Computed values

Crystal & Space group & System & Theory & Energy ħω of the lower of the two Br modes transverse to the diffusion path (frozen lattice) [meV] & Vibrational quantum of Br for the higher of two modes orthogonal to the reaction coordinate (rigid host) [meV] \\
\hline
VSi$_2$ (vanadium disilicide) & No. 180 & Br$_{i}$ diffusion, Br displacing Si from its lattice site at rest, top saddle point for migration within (001), 3 V + 2 Si neighbours, Si host atoms off their ideal sites & DFT-r2SCAN & 29 & 43 \\